DFT results

PtSc6Br10 (space group P-1) / r2SCAN+rVV10 / computed Kane energy of the transition across the least direct gap 0.09 eV
12R-PbI2 (space group R-3m) / a calculation of effective masses (r2SCAN on HSE06+D3's structure, without spin-orbit coupling) / hole mass in the lightest direction 0.65 mₑ / hole mass in the heaviest direction 0.79 mₑ / holes' distance to the next band at their edge 0.95 eV / electrons' least distance to the next band, among the states near their edge 0.04 eV / holes' least distance to the next band, among the states near their edge 0.48 eV
rhombohedral AlBiO₃ / r2SCAN / magnetic moment 0.00 μB/atom
TeI (space group C2/m) / r2SCAN+D4 / density-of-states mass of the electrons 0.58 mₑ / electrons' least distance to the next band, among the states near their edge 0.22 eV / electron mass in the lightest direction 0.14 mₑ / electron mass in the heaviest direction 14.96 mₑ / electrons' distance to the next band at their edge 0.29 eV / density-of-states mass of the holes 0.56 mₑ
PdZrSb (space group Pnma) / r2SCAN, from the Fermi surface / mean plasma frequency 2.49 eV
Bi₂PbCs₂Te₅ (space group R3m) / HSE06 / computed band gap 1.23 eV
TaBiBrF₇ (space group P1) / r2SCAN / volume 17.7 Å³/atom
perovskite TaKO₃ / r2SCAN, of the electrons alone, at long wavelengths / refractive index 2.215 / birefringence 0.000 [experimental value: refractive index = 2.24 (cubic perovskite, single crystal, paraelectric phase)]